Relaxed structures from a DFT study of NbC (Fm-3m); in tension along [110]

They can include metastable forms, forms that only their symmetry keeps from distorting, and reference structures, such as a clean host or a free molecule. Many lattices were held, and may come from another functional.

The crystal (NbC), relaxed in r2SCAN with its tensile strain held at 1% and its other strains free:
{"group": "Immm", "cell": {"a": 3.158, "b": 3.201, "c": 4.477}, "sites": [["C", "2c", 0, 0, 0.5], ["Nb", "2a", 0, 0, 0]]}

The crystal (NbC), relaxed in r2SCAN with its tensile strain held at 2.5% and its other strains free:
{"group": "Immm", "cell": {"a": 3.143, "b": 3.249, "c": 4.468}, "sites": [["C", "2c", 0, 0, 0.5], ["Nb", "2a", 0, 0, 0]]}

The crystal (NbC), relaxed in r2SCAN with its tensile strain held at 5% and its other strains free:
{"group": "Immm", "cell": {"a": 3.119, "b": 3.328, "c": 4.452}, "sites": [["C", "2c", 0, 0, 0.5], ["Nb", "2a", 0, 0, 0]]}

The crystal (NbC), relaxed in r2SCAN with its tensile strain held at 7.5% and its other strains free:
{"group": "Immm", "cell": {"a": 3.098, "b": 3.407, "c": 4.431}, "sites": [["C", "2c", 0, 0, 0.5], ["Nb", "2a", 0, 0, 0]]}

The crystal (NbC), relaxed in r2SCAN with its tensile strain held at 10% and its other strains free:
{"group": "Immm", "cell": {"a": 3.079, "b": 3.486, "c": 4.413}, "sites": [["C", "2c", 0, 0, 0.5], ["Nb", "2a", 0, 0, 0]]}

The crystal (NbC), relaxed in r2SCAN with its tensile strain held at 12.5% and its other strains free:
{"group": "Immm", "cell": {"a": 3.061, "b": 3.566, "c": 4.396}, "sites": [["C", "2c", 0, 0, 0.5], ["Nb", "2a", 0, 0, 0]]}

The crystal (NbC), relaxed in r2SCAN with its tensile strain held at 15% and its other strains free:
{"group": "Immm", "cell": {"a": 3.039, "b": 3.645, "c": 4.374}, "sites": [["C", "2c", 0, 0, 0.5], ["Nb", "2a", 0, 0, 0]]}

The crystal (NbC), relaxed in r2SCAN with its tensile strain held at 17.5% and its other strains free:
{"group": "Immm", "cell": {"a": 3.015, "b": 3.724, "c": 4.354}, "sites": [["C", "2c", 0, 0, 0.5], ["Nb", "2a", 0, 0, 0]]}

The crystal (NbC), relaxed in r2SCAN with its tensile strain held at 20% and its other strains free:
{"group": "Immm", "cell": {"a": 2.988, "b": 3.803, "c": 4.334}, "sites": [["C", "2c", 0, 0, 0.5], ["Nb", "2a", 0, 0, 0]]}

The crystal (NbC), relaxed in r2SCAN with its tensile strain held at 22.5% and its other strains free:
{"group": "Immm", "cell": {"a": 2.963, "b": 3.882, "c": 4.315}, "sites": [["C", "2c", 0, 0, 0.5], ["Nb", "2a", 0, 0, 0]]}

The crystal (NbC), relaxed in r2SCAN with its tensile strain held at 25% and its other strains free:
{"group": "Immm", "cell": {"a": 2.944, "b": 3.962, "c": 4.303}, "sites": [["C", "2c", 0, 0, 0.5], ["Nb", "2a", 0, 0, 0]]}

The crystal (NbC), relaxed in r2SCAN with its tensile strain held at 27.5% and its other strains free:
{"group": "Immm", "cell": {"a": 2.93, "b": 4.041, "c": 4.289}, "sites": [["C", "2c", 0, 0, 0.5], ["Nb", "2a", 0, 0, 0]]}

The crystal (NbC), relaxed in r2SCAN with its tensile strain held at 30% and its other strains free:
{"group": "Immm", "cell": {"a": 2.925, "b": 4.12, "c": 4.275}, "sites": [["C", "2c", 0, 0, 0.5], ["Nb", "2a", 0, 0, 0]]}

The crystal (NbC), relaxed in r2SCAN with its tensile strain held at 32.5% and its other strains free:
{"group": "Immm", "cell": {"a": 2.914, "b": 4.199, "c": 4.261}, "sites": [["C", "2c", 0, 0, 0.5], ["Nb", "2a", 0, 0, 0]]}

The crystal (NbC), relaxed in r2SCAN with its tensile strain held at 35% and its other strains free:
{"group": "Immm", "cell": {"a": 2.909, "b": 4.249, "c": 4.279}, "sites": [["C", "2d", 0, 0.5, 0], ["Nb", "2a", 0, 0, 0]]}

The crystal (NbC), relaxed in r2SCAN with its tensile strain held at 37.5% and its other strains free:
{"group": "Immm", "cell": {"a": 2.902, "b": 4.238, "c": 4.358}, "sites": [["C", "2d", 0, 0.5, 0], ["Nb", "2a", 0, 0, 0]]}

The crystal (NbC), relaxed in r2SCAN with its tensile strain held at 42.5% and its other strains free:
{"group": "Immm", "cell": {"a": 2.891, "b": 4.219, "c": 4.516}, "sites": [["C", "2d", 0, 0.5, 0], ["Nb", "2a", 0, 0, 0]]}

The crystal (NbC), relaxed in r2SCAN with its tensile strain held at 45% and its other strains free:
{"group": "Immm", "cell": {"a": 2.878, "b": 4.214, "c": 4.596}, "sites": [["C", "2d", 0, 0.5, 0], ["Nb", "2a", 0, 0, 0]]}

The crystal (NbC), relaxed in r2SCAN with its tensile strain held at 40% and its other strains free:
{"group": "Immm", "cell": {"a": 2.896, "b": 4.228, "c": 4.437}, "sites": [["C", "2d", 0, 0.5, 0], ["Nb", "2a", 0, 0, 0]]}

The crystal (NbC), relaxed in PBEsol with its tensile strain held at 1% and its other strains free:
{"group": "Immm", "cell": {"a": 3.135, "b": 3.179, "c": 4.446}, "sites": [["C", "2c", 0, 0, 0.5], ["Nb", "2a", 0, 0, 0]]}

The crystal (NbC), relaxed in PBEsol with its tensile strain held at 2.5% and its other strains free:
{"group": "Immm", "cell": {"a": 3.118, "b": 3.226, "c": 4.439}, "sites": [["C", "2c", 0, 0, 0.5], ["Nb", "2a", 0, 0, 0]]}

The crystal (NbC), relaxed in PBEsol with its tensile strain held at 5% and its other strains free:
{"group": "Immm", "cell": {"a": 3.091, "b": 3.304, "c": 4.425}, "sites": [["C", "2c", 0, 0, 0.5], ["Nb", "2a", 0, 0, 0]]}

The crystal (NbC), relaxed in PBEsol with its tensile strain held at 7.5% and its other strains free:
{"group": "Immm", "cell": {"a": 3.068, "b": 3.383, "c": 4.408}, "sites": [["C", "2c", 0, 0, 0.5], ["Nb", "2a", 0, 0, 0]]}

The crystal (NbC), relaxed in PBEsol with its tensile strain held at 10% and its other strains free:
{"group": "Immm", "cell": {"a": 3.047, "b": 3.462, "c": 4.39}, "sites": [["C", "2c", 0, 0, 0.5], ["Nb", "2a", 0, 0, 0]]}

The crystal (NbC), relaxed in PBEsol with its tensile strain held at 12.5% and its other strains free:
{"group": "Immm", "cell": {"a": 3.025, "b": 3.54, "c": 4.373}, "sites": [["C", "2c", 0, 0, 0.5], ["Nb", "2a", 0, 0, 0]]}

The crystal (NbC), relaxed in PBEsol with its tensile strain held at 15% and its other strains free:
{"group": "Immm", "cell": {"a": 3.003, "b": 3.619, "c": 4.352}, "sites": [["C", "2c", 0, 0, 0.5], ["Nb", "2a", 0, 0, 0]]}

The crystal (NbC), relaxed in PBEsol with its tensile strain held at 17.5% and its other strains free:
{"group": "Immm", "cell": {"a": 2.974, "b": 3.698, "c": 4.335}, "sites": [["C", "2c", 0, 0, 0.5], ["Nb", "2a", 0, 0, 0]]}

The crystal (NbC), relaxed in PBEsol with its tensile strain held at 20% and its other strains free:
{"group": "Immm", "cell": {"a": 2.941, "b": 3.777, "c": 4.319}, "sites": [["C", "2c", 0, 0, 0.5], ["Nb", "2a", 0, 0, 0]]}

The crystal (NbC), relaxed in PBEsol with its tensile strain held at 22.5% and its other strains free:
{"group": "Immm", "cell": {"a": 2.914, "b": 3.855, "c": 4.304}, "sites": [["C", "2c", 0, 0, 0.5], ["Nb", "2a", 0, 0, 0]]}

The crystal (NbC), relaxed in PBEsol with its tensile strain held at 25% and its other strains free:
{"group": "Immm", "cell": {"a": 2.895, "b": 3.934, "c": 4.29}, "sites": [["C", "2c", 0, 0, 0.5], ["Nb", "2a", 0, 0, 0]]}

The crystal (NbC), relaxed in PBEsol with its tensile strain held at 27.5% and its other strains free:
{"group": "Immm", "cell": {"a": 2.887, "b": 4.013, "c": 4.276}, "sites": [["C", "2c", 0, 0, 0.5], ["Nb", "2a", 0, 0, 0]]}

The crystal (NbC), relaxed in PBEsol with its tensile strain held at 30% and its other strains free:
{"group": "Immm", "cell": {"a": 2.879, "b": 4.091, "c": 4.261}, "sites": [["C", "2c", 0, 0, 0.5], ["Nb", "2a", 0, 0, 0]]}

The crystal (NbC), relaxed in PBEsol with its tensile strain held at 32.5% and its other strains free:
{"group": "Immm", "cell": {"a": 2.87, "b": 4.17, "c": 4.247}, "sites": [["C", "2c", 0, 0, 0.5], ["Nb", "2a", 0, 0, 0]]}

The crystal (NbC), relaxed in PBEsol with its tensile strain held at 35% and its other strains free:
{"group": "Immm", "cell": {"a": 2.862, "b": 4.235, "c": 4.249}, "sites": [["C", "2d", 0, 0.5, 0], ["Nb", "2a", 0, 0, 0]]}

The crystal (NbC), relaxed in PBEsol with its tensile strain held at 37.5% and its other strains free:
{"group": "Immm", "cell": {"a": 2.856, "b": 4.225, "c": 4.327}, "sites": [["C", "2d", 0, 0.5, 0], ["Nb", "2a", 0, 0, 0]]}

The crystal (NbC), relaxed in PBEsol with its tensile strain held at 42.5% and its other strains free:
{"group": "Immm", "cell": {"a": 2.839, "b": 4.207, "c": 4.485}, "sites": [["C", "2d", 0, 0.5, 0], ["Nb", "2a", 0, 0, 0]]}

The crystal (NbC), relaxed in PBEsol with its tensile strain held at 45% and its other strains free:
{"group": "Immm", "cell": {"a": 2.825, "b": 4.201, "c": 4.563}, "sites": [["C", "2d", 0, 0.5, 0], ["Nb", "2a", 0, 0, 0]]}

The crystal (NbC), relaxed in PBEsol with its tensile strain held at 40% and its other strains free:
{"group": "Immm", "cell": {"a": 2.847, "b": 4.215, "c": 4.406}, "sites": [["C", "2d", 0, 0.5, 0], ["Nb", "2a", 0, 0, 0]]}

The crystal (NbC), relaxed in RPBE with its tensile strain held at 1% and its other strains free:
{"group": "Immm", "cell": {"a": 3.174, "b": 3.217, "c": 4.499}, "sites": [["C", "2c", 0, 0, 0.5], ["Nb", "2a", 0, 0, 0]]}

The crystal (NbC), relaxed in RPBE with its tensile strain held at 2.5% and its other strains free:
{"group": "Immm", "cell": {"a": 3.157, "b": 3.265, "c": 4.491}, "sites": [["C", "2c", 0, 0, 0.5], ["Nb", "2a", 0, 0, 0]]}

The crystal (NbC), relaxed in RPBE with its tensile strain held at 5% and its other strains free:
{"group": "Immm", "cell": {"a": 3.133, "b": 3.344, "c": 4.475}, "sites": [["C", "2c", 0, 0, 0.5], ["Nb", "2a", 0, 0, 0]]}

The crystal (NbC), relaxed in RPBE with its tensile strain held at 7.5% and its other strains free:
{"group": "Immm", "cell": {"a": 3.112, "b": 3.424, "c": 4.456}, "sites": [["C", "2c", 0, 0, 0.5], ["Nb", "2a", 0, 0, 0]]}

The crystal (NbC), relaxed in RPBE with its tensile strain held at 10% and its other strains free:
{"group": "Immm", "cell": {"a": 3.093, "b": 3.503, "c": 4.437}, "sites": [["C", "2c", 0, 0, 0.5], ["Nb", "2a", 0, 0, 0]]}

The crystal (NbC), relaxed in RPBE with its tensile strain held at 12.5% and its other strains free:
{"group": "Immm", "cell": {"a": 3.074, "b": 3.583, "c": 4.418}, "sites": [["C", "2c", 0, 0, 0.5], ["Nb", "2a", 0, 0, 0]]}

The crystal (NbC), relaxed in RPBE with its tensile strain held at 15% and its other strains free:
{"group": "Immm", "cell": {"a": 3.051, "b": 3.663, "c": 4.398}, "sites": [["C", "2c", 0, 0, 0.5], ["Nb", "2a", 0, 0, 0]]}

The crystal (NbC), relaxed in RPBE with its tensile strain held at 17.5% and its other strains free:
{"group": "Immm", "cell": {"a": 3.027, "b": 3.742, "c": 4.377}, "sites": [["C", "2c", 0, 0, 0.5], ["Nb", "2a", 0, 0, 0]]}

The crystal (NbC), relaxed in RPBE with its tensile strain held at 20% and its other strains free:
{"group": "Immm", "cell": {"a": 3.0, "b": 3.822, "c": 4.359}, "sites": [["C", "2c", 0, 0, 0.5], ["Nb", "2a", 0, 0, 0]]}

The crystal (NbC), relaxed in RPBE with its tensile strain held at 22.5% and its other strains free:
{"group": "Immm", "cell": {"a": 2.974, "b": 3.902, "c": 4.342}, "sites": [["C", "2c", 0, 0, 0.5], ["Nb", "2a", 0, 0, 0]]}

The crystal (NbC), relaxed in RPBE with its tensile strain held at 25% and its other strains free:
{"group": "Immm", "cell": {"a": 2.959, "b": 3.981, "c": 4.328}, "sites": [["C", "2c", 0, 0, 0.5], ["Nb", "2a", 0, 0, 0]]}

The crystal (NbC), relaxed in RPBE with its tensile strain held at 27.5% and its other strains free:
{"group": "Immm", "cell": {"a": 2.948, "b": 4.061, "c": 4.314}, "sites": [["C", "2c", 0, 0, 0.5], ["Nb", "2a", 0, 0, 0]]}

The crystal (NbC), relaxed in RPBE with its tensile strain held at 30% and its other strains free:
{"group": "Immm", "cell": {"a": 2.942, "b": 4.14, "c": 4.3}, "sites": [["C", "2c", 0, 0, 0.5], ["Nb", "2a", 0, 0, 0]]}

The crystal (NbC), relaxed in RPBE with its tensile strain held at 32.5% and its other strains free:
{"group": "Immm", "cell": {"a": 2.934, "b": 4.22, "c": 4.285}, "sites": [["C", "2c", 0, 0, 0.5], ["Nb", "2a", 0, 0, 0]]}

The crystal (NbC), relaxed in RPBE with its tensile strain held at 35% and its other strains free:
{"group": "Immm", "cell": {"a": 2.93, "b": 4.273, "c": 4.3}, "sites": [["C", "2d", 0, 0.5, 0], ["Nb", "2a", 0, 0, 0]]}

The crystal (NbC), relaxed in RPBE with its tensile strain held at 40% and its other strains free:
{"group": "Immm", "cell": {"a": 2.921, "b": 4.251, "c": 4.459}, "sites": [["C", "2d", 0, 0.5, 0], ["Nb", "2a", 0, 0, 0]]}

The crystal (NbC), relaxed in RPBE with its tensile strain held at 42.5% and its other strains free:
{"group": "Immm", "cell": {"a": 2.914, "b": 4.242, "c": 4.539}, "sites": [["C", "2d", 0, 0.5, 0], ["Nb", "2a", 0, 0, 0]]}

The crystal (NbC), relaxed in RPBE with its tensile strain held at 45% and its other strains free:
{"group": "Immm", "cell": {"a": 2.903, "b": 4.235, "c": 4.618}, "sites": [["C", "2d", 0, 0.5, 0], ["Nb", "2a", 0, 0, 0]]}

The crystal (NbC), relaxed in RPBE with its tensile strain held at 37.5% and its other strains free:
{"group": "Immm", "cell": {"a": 2.924, "b": 4.261, "c": 4.379}, "sites": [["C", "2d", 0, 0.5, 0], ["Nb", "2a", 0, 0, 0]]}
